Relaxed structures from a DFT study of F on O's site next to a vacancy of Si in ZrSiO4 (I41/amd)

They can include metastable forms, forms that only their symmetry keeps from distorting, and reference structures, such as a clean host or a free molecule. Many lattices were held, and may come from another functional. Learned potentials proposed many of the starting structures, and made any amorphous part.

A supercell with the defect (1 F, 119 O, 29 Si and 30 Zr atoms, net moment 1 μB), relaxed in HSE06:
179
Lattice="-9.9342 3.3114 -8.982 3.3114 9.9342 8.982 9.9342 -3.3114 -8.982" pbc="T T T"
O 0.001 0.442 -16.799
Si -0.003 1.663 -15.726
O -1.229 1.663 -14.651
O 1.209 1.659 -14.641
O 3.314 -0.427 -13.794
O -0.014 3.744 -13.145
Zr 0.011 1.648 -12.73
O -4.506 1.63 -12.353
O -2.11 1.629 -12.357
O 2.095 1.655 -12.304
O 2.081 4.959 -11.653
Zr 6.623 -1.653 -11.227
Si -3.307 1.637 -11.247
Si 3.312 1.655 -11.224
Zr 0.012 4.966 -11.225
O 0.005 0.443 -10.818
O -6.611 2.882 -10.809
O -0.012 2.872 -10.808
O -3.311 2.874 -10.188
O 3.32 0.438 -10.146
O 3.3 2.867 -10.142
O 3.305 7.069 -10.146
Si 0 1.652 -9.735
Si 6.625 1.655 -9.731
Zr -3.309 4.958 -9.725
Zr 3.335 4.969 -9.747
O 5.411 -1.674 -9.285
O 7.839 -1.672 -9.289
O -5.405 4.969 -9.313
O -1.213 4.979 -9.289
O 1.218 4.98 -9.295
O 5.375 4.98 -9.277
O -1.212 1.647 -8.652
O 1.216 1.638 -8.656
O 5.407 1.665 -8.651
O 1.213 8.282 -8.691
Si 6.626 -1.652 -8.207
Zr -3.314 1.63 -8.242
Zr 3.312 1.66 -8.233
Si -6.623 4.968 -8.237
Si 0.006 4.959 -8.214
Zr 3.328 8.278 -8.236
O 3.314 -0.438 -7.811
O -3.311 3.744 -7.826
O 3.303 3.746 -7.804
O -3.31 6.179 -7.815
O 3.305 6.191 -7.807
O 6.624 -0.406 -7.153
O 0.006 3.714 -7.157
O -6.627 3.756 -7.154
O -6.619 6.182 -7.155
O 6.565 3.772 -7.115
O 0 6.141 -7.075
O 6.566 6.207 -7.109
Zr -0.002 8.275 -6.859
Zr -0.003 1.6 -6.76
Zr 6.624 1.709 -6.751
Si -3.308 4.957 -6.742
Si 3.3 4.97 -6.737
O -2.089 8.278 -6.36
O 2.091 8.28 -6.351
O 2.089 1.644 -6.317
O -4.531 1.672 -6.313
O -2.088 1.66 -6.318
O 4.53 1.655 -6.314
O 8.706 1.652 -6.315
O -4.519 8.275 -6.315
O 4.521 8.288 -6.307
O -4.521 4.962 -5.659
O -2.079 4.951 -5.672
O 2.072 4.967 -5.664
O 8.708 4.973 -5.667
O 4.504 4.975 -5.64
Zr 6.622 -1.505 -5.238
Si 3.309 1.65 -5.24
Si -3.309 1.665 -5.242
Si 9.93 1.65 -5.243
Zr -0.004 4.812 -5.241
Zr -6.62 4.973 -5.242
Zr 6.616 4.995 -5.222
Si -3.286 8.277 -5.244
Si 3.288 8.281 -5.241
O -0.006 0.409 -4.825
O 6.624 0.481 -4.821
O 0 2.826 -4.825
O 6.627 2.898 -4.81
O -6.625 7.056 -4.821
O 6.628 7.078 -4.8
O 0.004 7.617 -4.796
O 0.003 8.923 -4.794
O 3.321 0.433 -4.163
O -3.297 2.88 -4.159
O 3.297 2.872 -4.166
O 9.93 2.868 -4.168
O -3.277 7.047 -4.189
O 3.289 7.064 -4.162
O -3.279 9.505 -4.185
O 3.288 9.499 -4.166
Zr 9.932 4.967 -3.773
Si -0.003 1.606 -3.735
Si 6.628 1.698 -3.726
Zr -3.32 4.987 -3.742
Zr 3.315 4.975 -3.745
Si -6.614 8.269 -3.731
Si 6.63 8.295 -3.729
O -1.197 4.99 -3.372
O 1.198 4.99 -3.374
O -5.407 4.966 -3.323
O 5.405 4.975 -3.317
O 7.84 4.975 -3.32
O -1.219 1.64 -2.664
O 1.218 1.637 -2.672
O 5.404 1.67 -2.666
O 7.844 1.664 -2.657
O -5.415 8.273 -2.654
O 5.415 8.29 -2.653
O 7.848 8.292 -2.652
F 1.324 8.281 -2.589
O -1.271 8.273 -2.467
Zr 3.311 1.653 -2.252
Si 0.001 4.983 -2.265
Si 6.625 4.97 -2.24
Zr -3.174 8.28 -2.216
Zr 3.325 8.275 -2.214
O 9.934 3.747 -1.854
O 9.936 6.19 -1.854
O -3.298 3.74 -1.816
O 3.298 3.747 -1.835
O -3.311 6.167 -1.834
O 3.315 6.172 -1.83
O -3.311 10.395 -1.828
O -0.008 3.745 -1.207
O 6.62 3.748 -1.168
O 0.032 6.166 -1.168
O 6.622 6.186 -1.162
O 0.03 10.388 -1.168
Zr -0.099 8.277 -0.865
Si 9.935 4.968 -0.795
Zr 0 1.661 -0.745
Si 3.309 4.958 -0.749
Zr 6.626 8.28 -0.737
Si -3.308 11.6 -0.746
O 2.094 1.658 -0.332
O 2.099 8.267 -0.338
O 4.537 8.266 -0.318
O -2.114 8.293 -0.202
O -2.097 4.987 0.334
O 2.098 4.952 0.333
O 4.528 4.957 0.328
O 8.719 4.966 0.287
O -4.526 11.604 0.334
O -2.096 11.593 0.336
Zr 0.008 4.991 0.74
Zr 6.607 4.964 0.749
Si 3.296 8.255 0.741
Si -3.367 8.304 0.793
O -0.003 2.877 1.157
O -0.015 7.043 1.174
O 6.626 7.06 1.172
O -0.009 9.515 1.176
O 3.313 7.044 1.829
O 3.313 9.47 1.825
O 9.937 7.101 1.914
Si -0.012 8.279 2.22
Si 6.625 8.278 2.248
Zr 3.313 4.958 2.255
Zr -3.314 11.604 2.26
O 1.214 4.955 2.664
O 1.207 8.273 3.311
O 5.411 8.274 3.327
O 7.855 8.287 3.317
Zr 3.304 8.248 3.738
O 3.307 6.171 4.162
O -0.002 10.38 4.814
Zr 6.612 8.257 5.243
O 2.091 8.272 5.652
O 4.523 8.274 5.655
Si 3.307 8.278 6.734
O 3.313 9.5 7.808
